Computed values

Th$_{2}$N$_{2}$Te (I4/mmm, No. 139) by DFT-LDA => m$_{h}$* (harmonic average over directions) 0.336 m₀